Crystal; Space group; Case; Theory; Result; expt.
Ge1 Pd1 Si1 Y1(1 3 1); No. 63; -; r2SCAN+rVV10; vacuum work function 4.11 eV; -
Bi2CdSe2S2; R-3m; -; r2SCAN+D4; average volume per atom 25.9 Å³ per atom; -
Ba1 Cu2 O4; No. 88; -; r2SCAN+U; average volume per atom 13.3 Å³ per atom; -
Mg3Hf5N8; R-3m; -; DFT (r2SCAN); bulk modulus B 224 GPa; -
As2 Pt2 Sr1; No. 14; temperature: 600, bands: hse06, carriers: electrons, doping: 19; strained cells' levels (r2SCAN, without spin-orbit coupling); electron deformation potential 1.3 eV; -
tetragonal TlF; P4/nmm; -; rev-vdW-DF2; "theoretical density 8.00 g cm⁻³; energy above the lowest-energy combination of other phases 12 meV/atom"; TlF (Pbcm): density 8.23 g/cm³ (277 K)
orthorhombic Sb2Se3; Pnma; temperature: 600, bands: hse06, carriers: electrons, doping: 19; AMSET without the carriers' screening of phonons (r2SCAN's bands fitted to HSE06's, with spin-orbit coupling); "electron mobility at 600 K (AMSET) 20 cm2/V·s; second-best-axis μn at 600 K computed with AMSET 10 cm2/V·s; POP share of the total electron scattering rate at 600 K (pure crystal) 93 %; polar optical phonon scattering rate of electrons in the pure crystal at 600 K 185.4 per ps; μn from AMSET at 600 K and 10¹⁹ electrons/cm³ 20 cm2/V·s; AMSET n-type conductivity at 600 K for n = 10¹⁹ cm⁻³ 32 S/cm"; -
B10 N2 Ti7; No. 166; -; DFT (r2SCAN); net magnetic moment μ 0.00 Bohr magnetons per atom; -